Calculated properties

Formula; Symmetry; Functional; Zero-point renormalization of the band gap at fixed lattice parameters (r2SCAN phonons) [meV]; ΔE_g(300 K) at fixed lattice parameters with r2SCAN phonons [meV]
Mg3HgTe4; P-43m; r2SCAN's harmonic phonons; -71; -192
CdAlSbTe; R3m, rhombohedral; r2SCAN's harmonic phonons; -42; -127